When W₂MoReSe₈ [Pmm2] is calculated with GFN1-xTB (tight binding) (remark: doubtful: it relaxed to a cell whose proportions differ from the given one's by over 8%), the average DOS within approximately ±0.4 eV of the Fermi level is 0.245 states/eV per atom, the GH is 27.14 GPa, the Young's modulus E in the Hill approximation is 68.14 GPa and the Poisson's ratio from the Hill-averaged bulk and shear moduli is 0.256.